Computed values

[DFT-PBEsol] cubic In₄Co₄BiSb₃ in P-43m: bulk modulus = 102 GPa
[MACE-MPA-0 (machine-learned potential)] trigonal ordered Hg₀.₅Zn₀.₅S₀.₇₅Te₀.₂₅ in P3m1: bulk modulus = 44 GPa
[DFT-PBEsol] Si5C3Ge2 in I-4m2: cell parameter a = 3.331 angstrom, c-axis length = 24.87 angstrom, density = 3.871 g cm⁻³, ⟨dNN⟩ = 2.045 angstrom, shortest C nearest-neighbour distance = 1.939 angstrom, longest center-to-vertex distance in the C coordination polyhedron = 1.954 angstrom
[DFT-r2SCAN] orthorhombic magnesium diazide in Fddd: density = 1.496 g cm⁻³, ⟨dNN⟩ = 1.287 angstrom, cell parameter a = 6.655 angstrom, length of lattice vector b = 9.234 angstrom, average distance from Mg to its 8 nearest neighbors = 2.532 angstrom
[DFT-r2SCAN] orthorhombic ordered Sc₀.₂₅Ga₀.₅Al₀.₂₅N in Cmmm, +1% biaxial strain in the (010) plane: V/N = 10 Å³ per atom
[DFT-r2SCAN] tetragonal VPt in P4/mmm, +4.5% biaxial strain in the (100) plane: wavenumber of the lowest-lying optical phonon at the Brillouin zone centre (negative if imaginary) = 124.3 1/cm
[DFT-PBEsol] orthorhombic calcium orthosilicate in Pbam (remark: doubtful: two programs disagree under PBEsol): wavenumber of the lowest-lying optical phonon at the Brillouin zone centre (negative if imaginary) = -153.4 1/cm
[DFT-HSE06] trigonal ordered In₀.₅Ga₀.₅As₀.₂₅P₀.₇₅ in P3m1: wavenumber of the lowest-lying optical phonon at the Brillouin zone centre (negative if imaginary) = 45.23 1/cm
[DFT-PBEsol] rhombohedral Ge₇S₅SeTe in R3m: E_f = -0.2 eV/atom
[DFT (LDA)] tetragonal ordered Sn₀.₈Ge₀.₂Se in I4: calculated Eg (direct) = 0.524 eV
[DD-PBE0] RbCsIn2Se4 in P-6m2, on the lattice of RbCsSc2Se4: calculated Eg (direct) = 2.398 eV
[DFT-r2SCAN] tetragonal Zr₂Ge in I4/mcm: V/N = 20 Å³ per atom